DFT results

[r2SCAN] N on Si's site with added H near the interface of pseudomorphic Si0.75Ge0.25 on Si(001), 3.7 Å deep in Si, measured from interface 1 (remark: one site in one model; not checked against measurements): detachment energy of hydrogen as a free atom, with the charge state staying at 0 = 2.93 eV, binding energy relative to an isolated H atom (positive if bound) with the Fermi level at the valence band maximum of Si0.75Ge0.25 = 2.93 eV, H binding energy relative to the gas-phase atom (positive when bound, EF midway between the VBM and CBM of Si0.75Ge0.25) = 2.93 eV, energy cost of removing the bound H as a free atom with EF at the conduction band edge of Si0.75Ge0.25 = 2.77 eV
[r2SCAN+rVV10] amorphous SiBCN (hydrogen content 8 at.%, cell composition Si28B24N54C8H10), reaction Si-C + H2O → Si-OH + H-C of one molecule with one Si-C bond, for cleavage of one typical Si–C bond of length 2.01 Å, Si center bound to 2 N and 2 C, departing C bound to 4 Si, angles at C of 91°, 115° and 117° to the bond (remark: this method missed its lab check on reaction energies; the glass is a bond-switching model; other bonds change too; this glass's gap and easiest reactions may be those of defects): ΔE_rxn (vs. free molecule + empty glass, negative = favourable) = 1.23 eV
[PBEsol] hydroxylated monoclinic HfO2(-111) with terminal and bridging OH densities of 2.3 and 2.3 nm⁻² respectively, band of the Hf-O stretch of OH bonded to two Hf (mixed with the skeletal bend at Hf bonded to three Cl and three O; one mode per cell) at the reacting site before the step O-H* + O-HfCl3* → (O)2HfCl2* + HCl (earlier: HfCl4 binds at O-H and loses Cl as HCl), cell area 1.3 nm² (remark: such values missed their lab check in r2SCAN+rVV10; less sure, as it couples to atoms that were held): harmonic frequency = 425 cm-1
[ωB97M-V//ωB97X-D3(BJ)] gas-phase dissociation GaH3(NMe3)⁺ → GaH2(NMe3)⁺ + H (remark: not checked against measurements): dissociation energy at 0 K = 0.13 eV
[r2SCAN+rVV10] T-phase (P42/nmc) ZrO2 (001) film with 6 layers of metal ions and vacuum on both sides, Miller indices referred to a 3.6 × 3.6 × 5.2 Å cell, under +3% biaxial strain, clean surfaces, symmetry-constrained (remark: not checked against measurements; keeps its phase only while its symmetry is held; the k-mesh can miss a band edge): electron affinity measured from the bulk EC to the mean of the two surface vacuum levels = 3.72 eV
[r2SCAN] Mo (Im-3m), Cr migration by the vacancy mechanism, path: the lowest for long-range travel, on Mo's site, paired with a vacancy of Mo (remark: a rival form or path lies close; the same calculation in PBEsol missed its lab check): ΔVm (> 0 if the migration barrier rises under compression) = 0.6 Å^3, lowest slope of migration energy vs. tensile biaxial strain in the (110) plane among hop orientations = -57 meV/%, rate of change of the diffusion barrier with equibiaxial tensile strain in the (110) plane, highest value over orientations = 34 meV/%, minimum strain derivative of the migration barrier over orientations, uniaxial stress along [100] (tensile strain positive) = -9 meV/%, largest (most positive) strain coefficient of the migration energy among orientations, under uniaxial tension along [100] = -3 meV/%
[transition-state theory on r2SCAN+rVV10] hydroxylated hexagonal La2O3(0001), with 10.0 OH per nm², reaction O-H* + AlCl3 → O-AlCl2* + HCl (first ligand exchange), 1.20 nm² cell (remark: this method missed its lab check on barriers; the products lie above the transition state; the saddle may be that of another motion): log10 of the rate constant in s⁻¹ from an intermediate at 100 °C = -3.5, log10 of the rate constant in s⁻¹ from an intermediate at 200 °C = 0.1, log10 of the rate constant in s⁻¹ from an intermediate at 300 °C = 2.5, log10 of the rate constant in s⁻¹ from an intermediate at 400 °C = 4.2
[rev-vdW-DF2//r2SCAN+rVV10] amorphous SiO2 with 4.1 OH per nm², MoCl5 adsorbed on a full inhibitor layer of 1,3-dimethylimidazol-2-ylidene (bound by IMe + H* → C5H9N2*; 0.7 per nm²), 1.45 nm² cell (remark: not checked against measurements; includes a rearrangement of the surface; one patch of a glass that a learned potential made; the slab has a lower form): molecular adsorption energy (negative if bound) = -1.89 eV